{"compound": "RhTaO4", "space_group": "P2/c, #13", "method": "r2SCAN+rVV10", "formation energy [eV per atom]": -2.21}
{"compound": "In3GaAl2AsSb5", "space_group": "P1, #1", "method": "HSE06", "energy of mixing from Ga4Al2AsSb5 and In4Al2AsSb5 in the C2 structure [meV/atom]": 0.917}
{"compound": "In3GaS4", "space_group": "Pm, #6", "system": "Te_S (site 4 of 4), substituted fraction x = 1/16", "method": "HSE06", "substitution energy [eV]": 0.84}
{"compound": "Sc2Sb2SeS", "space_group": "P4mm, #99", "method": "r2SCAN-L", "remark": "doubtful: it includes the strain energy of another functional's geometry", "energy of mixing from ScSbS and ScSbSe in the P4/nmm structure [meV/atom]": 9.033}
{"compound": "LiTlZnSe2", "space_group": "C2/m, #12", "system": "neutral Tl_Zn, cell size N_atoms = 30", "method": "SOGGA", "remark": "doubtful", "net spin moment of the cell [μB]": 0.332, "largest spin moment on one atom [μB]": 0.046}
{"compound": "CoNiCuAl", "space_group": "F-43m, #216", "system": "Ga_Al, substituted fraction x = 1/8", "method": "PET-MAD-S 1.6 (machine-learned potential)", "substitution energy [eV]": 0.43}
{"compound": "cubic BaSnO3", "system": "Li_Sn, substituted fraction x = 1/8", "method": "r2SCAN", "lattice constant a [Å]": 4.146, "mean distance from the doped site to its 6 nearest neighbours [Å]": 2.149, "change in volume per atom [%]": 1.109}
{"compound": "NbPt", "system": "(100)-oriented slab, approximately 9 Å thick, with Ta on the outermost Nb sites", "method": "LDA (VWN)", "density of states within about 0.2 eV of the Fermi level [states/eV per atom]": 1.021}
{"compound": "TiNb5Mo6", "space_group": "Immm, #71", "system": "neutral Ti_Mo (next to 7 Nb and 1 Ti), 24-atom supercell, elemental reference states", "method": "HSE06", "remark": "doubtful: it includes the strain energy of another functional's geometry", "formation energy [eV]": 0.09}
{"compound": "LaTa2Ru3", "space_group": "P4/mmm, #123", "system": "neutral Ru_i, 24-atom supercell, elemental reference states", "method": "r2SCAN+SOC", "remark": "doubtful: it includes the strain energy of another functional's geometry", "formation energy [eV]": 3.77}
{"compound": "Ga2AlN2P", "space_group": "Imm2, #44", "method": "HSE06", "theoretical band gap [eV]": 1.03}
{"compound": "HfGeO4", "space_group": "C2/c, #15", "system": "Ta_Hf, substituted fraction x = 1/4", "method": "LDA", "theoretical widest gap near the Fermi level [eV]": 3.450, "theoretical gap between filled and empty levels [eV]": 0.070}
{"compound": "V5Ga2C3", "space_group": "R-3m, #166", "method": "r2SCAN", "lattice constant a [Å]": 2.921, "lattice constant c [Å]": 45.52}
{"compound": "SrGaP", "space_group": "Pnma, #62", "system": "(110) slab, thickness t = 7.7 Å", "method": "PBEsol", "surface energy [J/m²]": 0.83}
{"compound": "AmCl3", "space_group": "P63/m, #176", "system": "neutral O_i, 24-atom supercell, elemental reference states", "method": "PBEsol", "remark": "doubtful", "formation energy [eV]": 2.96}
{"compound": "TiMoC", "space_group": "R3m", "system": "(11-20) surface, 7.5 Å film", "method": "HSE06", "theoretical band gap [eV]": 0.00}
{"compound": "LaPdGeN", "space_group": "P4/nmm, #129", "method": "r2SCAN", "density of states within about 0.2 eV of the Fermi level [states/eV per atom]": 0.395}
{"compound": "Mg2CdZnO4", "space_group": "P3m1, #156", "method": "MACE-MPA-0 (machine-learned potential)", "bulk modulus [GPa]": 106}
{"compound": "Si2C", "space_group": "Cm, #8", "method": "mBEEF", "density of states within about 0.4 eV of the Fermi level [states/eV per atom]": 0.102}
{"compound": "Hf2SnGeO8", "space_group": "Cmm2", "system": "Pb substituting for Sn, 1 in 4", "method": "HSE06", "theoretical widest gap near the Fermi level [eV]": 3.794, "theoretical gap between filled and empty levels [eV]": 3.794}
{"compound": "D019 WIr3", "system": "Ni_W, substituted fraction x = 1/6", "method": "HSE06", "substitution energy [eV]": 0.84}
{"compound": "YAuO", "space_group": "P4/nmm, #129", "system": "Zr_Y, substituted fraction x = 1/8", "method": "N12", "theoretical gap between filled and empty levels [eV]": 0.000}
{"compound": "Al5N4As", "space_group": "Cm", "method": "PBEsol", "density of states within about 0.4 eV of the Fermi level [states/eV per atom]": 0.086}
{"compound": "BaZn2Ga5", "space_group": "Immm, #71", "method": "HSE06", "remark": "doubtful: it includes the strain energy of another functional's geometry", "formation energy [eV per atom]": -0.24}
{"compound": "MoCr3Rh4", "space_group": "I4/mmm, #139", "system": "(100) slab, thickness t = 7.5 Å", "method": "LDA", "remark": "not the ground state; doubtful", "work function [eV]": 4.62}
{"compound": "Al2TeS", "space_group": "P4/mmm, #123", "method": "vdW-DF-cx", "volume [Å³ per atom]": 21.8}
{"compound": "FePd2Cu", "space_group": "I4/mmm", "system": "(100) surface, 3.9 Å film", "method": "PET-OMat-S (machine-learned potential)", "surface energy [J/m²]": 1.64}
{"compound": "Ni5SnSe2", "space_group": "I4/mmm", "system": "sheet, 2 layers", "method": "HSE06", "work function [eV]": 5.07}
{"compound": "Co3NiO8", "space_group": "R-3m, #166", "system": "atomically thin sheet, 2L", "method": "rVV10", "work function [eV]": 7.87}
{"compound": "Lu8O8H7F", "space_group": "R3m", "method": "SevenNet-l3i5 (machine-learned potential)", "bulk modulus [GPa]": 124}
{"compound": "GaAl2P3", "space_group": "P63mc, #186", "method": "r2SCAN", "lattice constant a [Å]": 3.854, "lattice constant c [Å]": 19.04}
{"compound": "Zr3Pt2AuAl3", "space_group": "P31m, #157", "system": "neutral v_Au, 54-atom supercell, elemental reference states", "method": "BLYP", "remark": "doubtful: it includes the strain energy of another functional's geometry", "formation energy [eV]": 1.80}